Computed values

Task: estimate the GGA-PBEsol result for HgHfF6 (space group R-3).
Answer: G<sub>VRH</sub> 7.13 GPa, Young's modulus E in the Hill approximation 14.71 GPa, elastic stiffness c11 13.89 GPa, elastic stiffness c12 -5.74 GPa and elastic stiffness c13 5.47 GPa

Q: What does SevenNet-0 (machine-learned potential) give for tetragonal Pd<sub>2</sub>CoSc<sub>3</sub> (space group No. 123)?
A: The G<sub>VRH</sub> is 15.80 GPa, the Young's modulus E in the Hill approximation is 45.35 GPa, the elastic stiffness c11 is 128.7 GPa, the elastic stiffness c12 is 104.9 GPa, the elastic stiffness c13 is 113.1 GPa and the elastic stiffness c33 is 133.4 GPa.

Task: estimate the PET-MAD-S 1.6 (machine-learned potential) result for CsSnCl2Br (space group Cm).
Answer: G<sub>VRH</sub> 6.96 GPa, Young's modulus E in the Hill approximation 17.76 GPa, polycrystalline Poisson's ratio ν (Hill average) 0.276, isotropic aggregate V<sub>P</sub> 2.480 km/s, S-wave velocity of the polycrystalline material 1.379 km/s and Debye temperature from elastic constants 137.8 K

Task: estimate the MACE-MPA-0 (machine-learned potential) result for tetragonal LuYH<sub>4</sub> (space group No. 129) (superlattice, 2/2 stacking).
Answer: G<sub>VRH</sub> 62.77 GPa, Young's modulus E in the Hill approximation 154.6 GPa, polycrystalline Poisson's ratio ν (Hill average) 0.231, isotropic aggregate V<sub>P</sub> 5.198 km/s, S-wave velocity of the polycrystalline material 3.073 km/s and Debye temperature from elastic constants 453.6 K

Q: What does PET-OMat-S (machine-learned potential) give for hexagonal GaTa<sub>2</sub> (space group No. 194)?
A: The G<sub>VRH</sub> is 53.55 GPa, the Young's modulus E in the Hill approximation is 145.3 GPa, the elastic stiffness c11 is 269.2 GPa, the elastic stiffness c12 is 161.9 GPa, the elastic stiffness c13 is 75.40 GPa and the elastic stiffness c33 is 361.4 GPa.

Task: estimate the PET-MAD-S 1.6 (machine-learned potential) result for CaCd2ZnTe4 (space group R3m) (remark: doubtful: the cell is unstable against strain in DFT).
Answer: G<sub>VRH</sub> 7.73 GPa, Young's modulus E in the Hill approximation 21.63 GPa, elastic stiffness c11 51.41 GPa, elastic stiffness c12 26.78 GPa, elastic stiffness c13 25.41 GPa and elastic stiffness c33 64.16 GPa

Task: estimate the SevenNet-0 (machine-learned potential) result for rhombohedral Ta<sub>5</sub>TiC<sub>3</sub> (space group No. 146).
Answer: G<sub>VRH</sub> 74.58 GPa, Young's modulus E in the Hill approximation 202.1 GPa, elastic stiffness c11 352.9 GPa, elastic stiffness c12 157.3 GPa, elastic stiffness c13 174.7 GPa and elastic stiffness c33 376.1 GPa

Q: What does PET-MAD-S 1.6 (machine-learned potential) give for Ba2SrPbTe2S2 (space group P2/m)?
A: The G<sub>VRH</sub> is 23.53 GPa, the Young's modulus E in the Hill approximation is 58.67 GPa, the highest Γ-point phonon frequency of the simulation cell is 179.2 1/cm, the polycrystalline Poisson's ratio ν (Hill average) is 0.246, the isotropic aggregate V<sub>P</sub> is 3.647 km/s and the S-wave velocity of the polycrystalline material is 2.116 km/s.

Task: estimate the PET-OMat-S (machine-learned potential) result for orthorhombic ordered YAgZn<sub>0.5</sub>Hg<sub>0.5</sub>Ga<sub>2</sub> (space group No. 21).
Answer: G<sub>VRH</sub> 28.09 GPa, Young's modulus E in the Hill approximation 74.99 GPa, polycrystalline Poisson's ratio ν (Hill average) 0.335, isotropic aggregate V<sub>P</sub> 3.816 km/s, S-wave velocity of the polycrystalline material 1.902 km/s and Debye temperature from elastic constants 233.8 K

Q: What does PET-OMat-S (machine-learned potential) give for cubic Mo<sub>5</sub>V<sub>3</sub> (space group No. 229)?
A: The G<sub>VRH</sub> is 71.65 GPa, the Young's modulus E in the Hill approximation is 194.6 GPa, the elastic stiffness c11 is 378.8 GPa, the elastic stiffness c12 is 154.0 GPa, the elastic stiffness c44 is 52.57 GPa and the polycrystalline Poisson's ratio ν (Hill average) is 0.358.

Q: What does r²SCAN give for tetragonal CoLiBr<sub>4</sub> (space group No. 82)?
A: The G<sub>VRH</sub> is 4.25 GPa, the Young's modulus E in the Hill approximation is 10.75 GPa, the highest Γ-point phonon frequency of the simulation cell is 314.1 1/cm, the maximum site-projected spin moment is 2.755 μB, the polycrystalline Poisson's ratio ν (Hill average) is 0.265 and the isotropic aggregate V<sub>P</sub> is 1.968 km/s.

Q: What does PET-OMAD-S (machine-learned potential) give for orthorhombic AgV<sub>5</sub> (space group No. 65)?
A: The G<sub>VRH</sub> is 64.33 GPa, the Young's modulus E in the Hill approximation is 171.7 GPa, the polycrystalline Poisson's ratio ν (Hill average) is 0.335, the isotropic aggregate V<sub>P</sub> is 5.907 km/s, the S-wave velocity of the polycrystalline material is 2.946 km/s and the Debye temperature from elastic constants is 412.9 K.

Q: What does GGA-PBEsol give for GaBN2 (space group P-4m2)?
A: The G<sub>VRH</sub> is 179.9 GPa, the Young's modulus E in the Hill approximation is 440.0 GPa, the highest Γ-point phonon frequency of the simulation cell is 934.8 1/cm, the polycrystalline Poisson's ratio ν (Hill average) is 0.223, the isotropic aggregate V<sub>P</sub> is 9.676 km/s and the S-wave velocity of the polycrystalline material is 5.776 km/s.

Task: estimate the GGA-PBEsol result for monoclinic ordered Cd<sub>0.8</sub>Hg<sub>0.2</sub>S<sub>0.2</sub>Se<sub>0.2</sub>Te<sub>0.6</sub> (space group No. 8).
Answer: G<sub>VRH</sub> 14.84 GPa, Young's modulus E in the Hill approximation 40.18 GPa, highest Γ-point phonon frequency of the simulation cell 256.9 1/cm, ΔE<sub>mix</sub> vs. Cm Cd<sub>5</sub>SSeTe<sub>3</sub> and Cm Hg<sub>5</sub>SSeTe<sub>3</sub> -9.511 meV per atom, polycrystalline Poisson's ratio ν (Hill average) 0.354 and isotropic aggregate V<sub>P</sub> 3.264 km/s

Task: estimate the GGA-PBEsol result for cubic calcium chloride (space group No. 225).
Answer: G<sub>VRH</sub> 14.92 GPa, Young's modulus E in the Hill approximation 40.18 GPa, ΔE relative to Pnnm 22.68 meV per atom, polycrystalline Poisson's ratio ν (Hill average) 0.347 and isotropic aggregate V<sub>P</sub> 5.012 km/s

Q: What does PET-OMat-S (machine-learned potential) give for tetragonal CoAg<sub>5</sub> (space group No. 123)?
A: The G<sub>VRH</sub> is 28.83 GPa, the Young's modulus E in the Hill approximation is 78.63 GPa, the elastic stiffness c11 is 150.5 GPa, the elastic stiffness c12 is 57.24 GPa, the elastic stiffness c13 is 83.90 GPa and the elastic stiffness c33 is 114.1 GPa.